Computed values

When fcc Ag is calculated with DFT (PBEsol), the density of states within about 0.2 eV of the Fermi energy is 0.263 states/eV per atom and the ⟨v_F⟩ is 14.18 10⁵ m/s.

We ran rev-vdW-DF2 on Hf2VS3Te3 (space group Cm) (remark: doubtful) and found that its density of states within about 0.2 eV of the Fermi energy is 0.681 states/eV per atom.

We ran DFT (PBEsol) on monoclinic Ag₄PdCoSn₂ (space group Pm) and found that its density of states within about 0.2 eV of the Fermi energy is 0.581 states/eV per atom, its spin polarization near the Fermi level is -31.50 % and its largest local magnetic moment (spin contribution) is 1.098 μ_B.

We ran rev-vdW-DF2 on InB4As5 (space group R3m) (remark: doubtful) and found that its density of states within about 0.2 eV of the Fermi energy is 0.242 states/eV per atom.

We ran PBE+D3(BJ) on orthorhombic MgSnO₂I₂ (space group Pmm2) and found that its density of states within about 0.2 eV of the Fermi energy is 0.186 states/eV per atom.

We ran r2SCAN meta-GGA on κ-Fe3AlC (space group Pm-3m) and found that its density of states within about 0.2 eV of the Fermi energy is 0.732 states/eV per atom, its spin polarization near the Fermi level is -29.06 % and its largest local magnetic moment (spin contribution) is 1.916 μ_B.

When orthorhombic Ni₂GeSi (space group Pmn2₁) (+2% [100] uniaxial strain, lateral dimensions fixed) is calculated with r2SCAN meta-GGA, the density of states within about 0.2 eV of the Fermi energy is 0.265 states/eV per atom.

When cubic Pt₃Al (space group Pm3̄m) is calculated with DFT (PBEsol), the density of states within about 0.2 eV of the Fermi energy is 0.656 states/eV per atom, the ⟨v_F⟩ is 3.850 10⁵ m/s and the total energy with respect to the P4/mbm structure is 6.53 meV/atom.

When AlIn2GaAs2Bi2 (space group Pmm2) (on the lattice of AlIn2GaAs2Sb2) is calculated with r2SCAN meta-GGA (remark: doubtful), the density of states within about 0.2 eV of the Fermi energy is 0.009 states/eV per atom.

When orthorhombic AgCu₂Sn (space group Amm2) (+2% (100) biaxial strain) is calculated with DFT (PBEsol), the density of states within about 0.2 eV of the Fermi energy is 0.260 states/eV per atom, the E_strain is 4.479 meV/atom and the avg. in-plane stress (+ = tension) is 2.285 GPa.

When trigonal WSiC₂ (space group P3m1) (+1.5% shear deformation between [11̄00] and [0001]) is calculated with DFT (PBE), the density of states within about 0.2 eV of the Fermi energy is 0.334 states/eV per atom.

We ran DFT (PBE) on tetragonal PtCoCuAl (space group P4mm) (remark: doubtful) and found that its density of states within about 0.2 eV of the Fermi energy is 0.788 states/eV per atom.

We ran DFT (PBE) on cubic Sn₅C₃ (space group P4̄3m) and found that its density of states within about 0.2 eV of the Fermi energy is 0.223 states/eV per atom.

When monoclinic VPtTe₄ (space group P2/m) is calculated with PBE+D3(BJ), the density of states within about 0.2 eV of the Fermi energy is 0.586 states/eV per atom, the spin polarization near the Fermi level is 45.49 % and the largest local magnetic moment (spin contribution) is 1.612 μ_B.

When ZrTe2 (space group P-3m1) is calculated with DFT (PBEsol), the density of states within about 0.2 eV of the Fermi energy is 0.342 states/eV per atom and the ⟨v_F⟩ is 5.412 10⁵ m/s.

We ran r2SCAN meta-GGA on orthorhombic Co₄HfZrSi₄ (space group Cmmm) (-3% strain applied along the [010] axis) and found that its density of states within about 0.2 eV of the Fermi energy is 0.540 states/eV per atom.